Crystal & Space group & Method & Reflectivity (450 nm) [%] & Reflectivity (550 nm) [%] & Reflectivity (633 nm) [%] & Reflectivity (650 nm) [%] \\
\hline
PtCu2Ga2 & C2/m & DFT-r2SCAN & 58 & 58 & 62 & 63 \\